Crystal & Space group & Functional & Remark & Result \\
\hline
In2Ge2Ga2Te5Se & Amm2, no. 38 & DFT-LDA & doubtful: it includes the strain energy of another functional's geometry & energy of mixing from InGeGaTe3 and InGeGaSe3 in the I4mm structure 14.41 meV/atom \\
KF2 & R-3m & WC & - & volume 20.7 Å³ per atom \\